DFT results

r²SCAN gives the (010) surface of CdHg2Te3 [Cc] (6.9 Å film) an E_vac − E_VBM of 5.15 eV. LDA gives the (110) niobium(III) nitride surface [I41md] (film thickness 7.1 Å) an electron affinity χ of 3.04 eV. GGA-PBEsol predicts that Sc3NiGa3Ge2 [P-62m] has a DOS near E_F (about ±0.2 eV) of 0.516 states/eV per atom, a modulus of rigidity (Hill average) of 56.91 GPa, a Young's modulus (Voigt–Reuss–Hill average) of 144.0 GPa, a C11 of 155.3 GPa, a C12 of 82.49 GPa and a C13 of 63.57 GPa. r²SCAN gives Hf2TaTe6 [C2/m] (remark: doubtful: it includes the strain energy of another functional's geometry) a formation energy from the elements of -0.76 eV atom⁻¹. HSE gives a (010) thin film of Sc3RhGaAl2Sn2 (~12 Å thick ({10-10} of the parent hexagonal lattice), outermost Sc replaced by Hf) a DOS near E_F (about ±0.2 eV) of 0.193 states/eV per atom. vdW-DF3-opt1 predicts that MoIr3Al2 [P4/mmm] (remark: doubtful: it includes the strain energy of another functional's geometry) has a formation energy from the elements of -0.72 eV atom⁻¹. PET-MAD-S 1.6 (machine-learned potential) gives IrSnSe [P21/c] a modulus of rigidity (Hill average) of 66.66 GPa, a Young's modulus (Voigt–Reuss–Hill average) of 167.7 GPa, a Poisson's ratio (Hill) of 0.258, an isotropic aggregate V_P of 4.389 km/s, an isotropic aggregate V_S of 2.507 km/s and a Θ_D (elastic) of 303.8 K. LDA predicts that germanium disulphide [P42/nmc] has a theoretical largest gap near E_F of 0.914 eV and a theoretical energy gap between occupied and unoccupied states of 0.914 eV. Experiment gives GeS2 (phase not stated) a band gap of 3.4 eV. r²SCAN gives wurtzite Si0.5Ge0.5 [P63mc] a cell volume per atom of 21.3 Å3/atom. LDA gives a N_O center (next to 3 Al and 1 Mg) in Mg2GaAl3O8 [R3m] (1 in every 32 substituted) a net μ_spin per cell of 1 Bohr magnetons and a maximum atom-resolved spin moment of 0.716 Bohr magnetons. vdW-DF-C09 predicts that the (100) dilithium tungstate-IV surface [C2/c] (film thickness 9.8 Å) has a theoretical minimum direct band gap of 3.776 eV. r²SCAN+D3(BJ)-ATM gives Li2Nb2Se3S [P3m1] a directionally averaged hole effective mass (harmonic mean) of 0.609 m_e. r²SCAN predicts that the (001) surface of CrCoP [Pnma] (9.9 Å film) (remark: doubtful) has a work function of 4.41 eV. HSE predicts that a Sn_Al center in Ag2CuAl [P4mm] (1 in every 8 substituted) has a DOS near E_F (about ±0.4 eV) of 0.213 states/eV per atom. GGA-PBEsol predicts that the (010) Pb2FeBiO6 surface [C2/m] (film thickness 8.5 Å) (remark: not the ground state) has a DOS near E_F (about ±0.2 eV) of 0.100 states/eV per atom, a spin polarization near the Fermi level of 34.44 % and a maximum atom-resolved spin moment of 3.600 Bohr magnetons. r²SCAN predicts that Ra2BiSb3O12 [C2] (remark: doubtful) has a directionally averaged hole effective mass (harmonic mean) of 3.723 m_e.